First-principles data

- SnTh₃ (Pm3̄m): r2SCAN E_f -0.34 eV per atom
- Al₇C₃N₃ (P6₃mc), Co interstitial: r2SCAN binding energy Eb of one inserted Co atom -2.44 eV, relaxation volume of one Co interstitial 8.2 Å^3, Co-induced change in net cell magnetic moment (one atom added) 1.71 Bohr magnetons
- (311)-oriented MgCu2-type Pd₂Ba surface: r2SCAN work function 2.80 eV
- LuGa₃N₂₀O₅₆ (I4̄): HSE06+D3 E_f -0.46 eV per atom
- Cu₂YTe₃ (C2/m): PBEsol bulk modulus B0 36 GPa
- (100)-oriented Pd₂Te surface (Pnma), slab: large: the study of adsorption in BEEF-vdW (on RPBE's structures) Bayesian error estimate σ for the adsorption energy of oxygen (BEEF-vdW) 0.40 eV
- tetragonal bismuth oxybromide (P4/nmm): HSE06+D3 calculated lowest direct bandgap 3.30 eV, calculated band gap including spin-orbit coupling 2.67 eV, ρ 8.45 g/cm3, E_hull (compound itself excluded from the hull) -94 meV atom⁻¹; vs experimental value: smallest direct gap = 3.0 eV (293 K, optical absorption), band gap = 2.8 eV, density = 8.11 g/cm³ (tetragonal)
- Cd2GeO4 (Pnma), (100) surface, atoms: as cut: r2SCAN+rVV10 ionisation potential from a semi-local functional 6.03 eV, semilocal EA 4.14 eV